## Li$_4$ON$_2$ (space group Imm2)
r2SCAN meta-GGA results
bulk elastic modulus: 44 GPa

## CsRbGa2TaO5(AsO4) (space group P21)
r2SCAN meta-GGA results
bulk elastic modulus: 63 GPa